First-principles data

bare Si(100) slab with p(2×2) dimer buckling, I atom (bonded to Si) of intact adsorbed SiH2I2, coverage 0.85 × 10¹⁴ cm⁻² by r2SCAN+rVV10 (remark: at best metastable, as a reacted form is lower) => I-Si bond distance 2.43 angstrom, height relative to the topmost heavy atom of the surface before adsorption 3.6 angstrom